## Ti(cyclo[CCHCHCHCH])Cp adsorbed on Si/Ti-terminated C54-TiSi2(131) (axes a < b < c)
rev-vdW-DF2 results
remark: an adsorbate's ring lies on the surface, and has nearly left its metal
smallest bond length between Ti of the adsorbate and Si of the surface: 2.62 Å
shortest adsorbate-surface Ti-Ti bond length: 2.99 Å
smallest bond length between C of the adsorbate and Ti of the surface: 2.26 Å
longest Ti-C bond length in the adsorbate: 2.40 Å
d_max(C-C) within the adsorbate: 1.44 Å